When Sc3Ni6Pb5 (Immm) is calculated with DFT-r2SCAN, the net magnetic moment is 0.00 μB per atom.
We ran DFT-PBEsol on the (0001) Ti2TlC MAX phase surface and found that its work function is 4.43 eV.
We ran r²SCAN+rVV10 on Cu2InGaS4 (I-42m) and found that its density is 4.66 g/cm³, its energy above competing phases is 3 meV/atom and its cohesive energy is 3.94 eV/atom.
We ran DFT-r2SCAN on Cu2GeSeS2 (Cmc21) and found that its net magnetic moment is 0.00 μB per atom.
When Hf2MoC3 (P-3m1) is calculated with DFT (LDA), the bulk modulus is 300 GPa.
When the (10-17) Fe7Ga3 surface (R-3m) is calculated with DFT-r2SCAN, the surface energy is 1.82 J/m².
When the (10-10) MAX-phase Ti2GeC surface is calculated with DFT-r2SCAN, the adsorption energy of F by r2SCAN is -1.762 eV.
We ran r²SCAN+U on Mn21O40 (P1) and found that its net magnetic moment is 0.97 μB per atom.
When the (11-20) GaAlSb2 surface (R3m) is calculated with DFT-r2SCAN, the adsorption energy of whole CH4 in r2SCAN is -0.08 eV.
When ZnSc2S4 thiospinel is calculated with DD-r²SCANH with spin-orbit coupling, the excess of the least direct gap over the band gap by DD-r2SCANH is 0.00 eV.
We ran r²SCAN+U on the (111) monoclinic double perovskite Lu2NiMnO6 surface and found that its adsorption energy of H on an anion is -1.96 eV.
When Mg2Cd2Te3Se (C2) is calculated with r²SCAN+rVV10, the density is 4.75 g/cm³, the energy above competing phases is 42 meV/atom and the cohesive energy is 2.91 eV/atom.
When Rb2TiTe3O12 (R-3m) is calculated with DFT-r2SCAN, the density is 5.07 g/cm³, the energy above competing phases is -99 meV/atom and the cohesive energy is 4.32 eV/atom.
When Na2ZnI4 (Pnma) is calculated with r²SCAN+rVV10, the shear modulus is 6 GPa and the Young's modulus is 17 GPa.
When Pt2MnAl (I4/mmm) is calculated with DFT-r2SCAN, the volume is 14.7 Å³ per atom.
When the (111) surface of L12 Cu3Au (Pm-3m) is calculated with RPBE, the work function is 4.68 eV.
We ran r²SCAN+rVV10 on LiInO2 (R-3m) and found that its volume is 10.8 Å³ per atom.
We ran DFT-r2SCAN on Y2Co3Ru3B4 (P6/mmm) and found that its shear modulus is 123 GPa and its Young's modulus is 312 GPa.
We ran the study of adsorption in HSE06 (starting from r²SCAN+rVV10's structures) on the (110) Ba2SnS4 surface (P21/c) and found that its adsorption energy of H by HSE06 is 0.78 eV.
We ran DFT-r2SCAN on Rb16K7PbRh8Cl48 (Cm) and found that its shear modulus is 6 GPa and its Young's modulus is 16 GPa.
We ran DFT-r2SCAN on Zr5Ti7O24 (Pc) and found that its density is 5.05 g/cm³, its energy above competing phases is 13 meV/atom and its cohesive energy is 7.08 eV/atom.
We ran r²SCAN+U (on a learned potential's structures, which DFT didn't relax again where its forces were small, with any size correction from that potential's own relaxations) on Fe2B2O5 (P-1) and found that its migration barrier for interstitial H along the easiest path is 0.217 eV.
We ran DFT-HSE06 on Cu2GeO3 (Cc) and found that its formation energy is -0.97 eV per atom.
We ran DFT-r2SCAN on the (011) KCuZrS3 surface (Cmcm) and found that its surface energy is 0.47 J/m².
We ran r²SCANh on Lu12TaSb3O28 (C2/m) and found that its calculated band gap is 4.78 eV.
We ran DFT-r2SCAN on the (13-1) PrSc11Al12N24 surface (Pm) and found that its surface energy is 1.63 J/m².
We ran DFT-HSE06 on MgZnSi2P4 (I-4) and found that its formation energy is -0.43 eV per atom.
We ran DFT-r2SCAN on Ba2InO3Br (P4/nmm) and found that its bulk modulus is 56 GPa.
When BaTiF6 (R-3m) is calculated with DFT-HSE06, the calculated band gap is 6.82 eV.
We ran DFT-PBEsol on UCo2 (Fd-3m) and found that its largest atomic moment is 0.68 μB, its magnetisation is 0.18 T, its size of the spin polarisation at Fermi level is 30 % and its lead of parallel spins over the best other order is 15 meV per magnetic atom.
When the (123) CuAlSnSe4 surface (I-4) is calculated with r²SCAN+rVV10 (remark: may be polar), the surface energy is 0.66 J/m².
When Ca6ZrO8 (Fm-3m) is calculated with r²SCAN+U, scaled to measurement, the energy of Mn²⁺'s emission from r2SCAN+U is 2.04 eV.